First-principles data

Task: estimate the r²SCAN result for C₁₀H₈I₂N₂Pt [C2/c, no. 15] (at 4 GPa) (remark: doubtful).
Answer: hole mass (harmonic mean over directions) 2.141 m_e

Q: What does HSE06+D3(BJ) give for NbPtS2Se2 [Pm] (at 3 GPa)?
A: The density of states within about 0.2 eV of the Fermi level is 0.302 states/eV per atom.

Task: estimate the r²SCAN result for SnSSe [I2₁2₁2₁, no. 24].
Answer: hole mass (harmonic mean over directions) 0.599 m_e

Task: estimate the N12 result for MgNi₂O₃ [Immm, no. 71].
Answer: density of states within about 0.4 eV of the Fermi level 0.338 states/eV per atom, spin polarisation near the Fermi level 8.54 % and largest spin moment on one atom 1.439 μB